Simulation summary

Compound	Case	Functional	Remark	Isotropic ¹¹B hyperfine coupling a [MHz]	Axial ¹¹B hyperfine coupling b (A∥ = a + 2b) [MHz]
c-boron nitride	N-on-B antisite defect (N_B), charge -1, spin 1/2, about Cs symmetry, nucleus: B with 4 N at 1.48 to 1.58 Å, 1.48 Å from the atom with the most spin, mean of 2 alike	HSE06 hybrid DFT	in a test radical the isotropic part was over 25% off the all-electron value	-13.6	2.12